Calculated properties

formula	space group	method	remark	Voigt–Reuss–Hill shear modulus [GPa]	Hill-averaged Young's modulus [GPa]	νH	empirically predicted hardness HV [GPa]	polycrystalline P-wave velocity [km/s]	transverse elastic wave velocity in the polycrystal [km/s]
GaIn3SbAs3	Pm	PBE	doubtful	24.17	61.70	0.276	3.650	3.838	2.133